{"compound": "gaseous MgCp(OtBu)⁺", "system": "doublet, cation of: (tert-butoxo)(cyclopentadienyl)magnesium", "method": "ωB97X-D3(BJ)", "zero-point energy correction [eV]": 5.692}
{"compound": "gaseous MgCp2(OH2)⁺", "system": "doublet, cation of: aquabis(cyclopentadienyl)magnesium", "method": "ωB97X-D3(BJ)", "zero-point energy correction [eV]": 5.214}
{"compound": "gaseous BBr3(NHMe2)⁺", "system": "doublet, cation of: tribromo(dimethylamine)boron", "method": "ωB97X-D3(BJ)", "zero-point energy correction [eV]": 2.838}
{"compound": "gaseous Cu(MeCp)2⁺", "system": "triplet, cation of: bis(methylcyclopentadienyl)copper", "method": "ωB97X-D3(BJ)", "remark": "a ground state's spin is unsure", "zero-point energy correction [eV]": 6.066}
{"compound": "gaseous YCp2(SiH3)", "system": "name: bis(cyclopentadienyl)(silyl)yttrium", "method": "ωB97X-D3(BJ)", "zero-point energy correction [eV]": 5.234}
{"compound": "gaseous SeCl(OSiMe3)⁺", "system": "doublet, cation of: chloro(trimethylsiloxo)selenium", "method": "ωB97X-D3(BJ)", "zero-point energy correction [eV]": 3.197}
{"compound": "gaseous La(NMe2)3⁻", "system": "doublet, anion of: tris(dimethylamido)lanthanum", "method": "ωB97X-D3(BJ)", "zero-point energy correction [eV]": 6.539}
{"compound": "gaseous NbCl5(OMe2)", "system": "name: pentachloro(dimethyl ether)niobium", "method": "ωB97X-D3(BJ)", "zero-point energy correction [eV]": 2.455}